Computed values

Q: What does r2SCAN+rVV10 give for cesium gold bromide (CsAuBr4) (#15)?
A: The heat of formation is -0.88 eV atom⁻¹.

Q: What does PBE force theorem, Monte Carlo give for vanadium manganese phosphide (VMnP) (#62) (transition: Néel)?
A: The antiferromagnetic ordering temperature T_N (force theorem) is 457 K.

Q: What does r²SCAN give for potassium cobalt nitride (KCoN) (#194)?
A: The heat of formation is 0.06 eV atom⁻¹.

Q: What does r²SCAN give for cesium copper selenide (CsCuSe4) (#4)?
A: The atomic volume is 31.2 Å³/atom.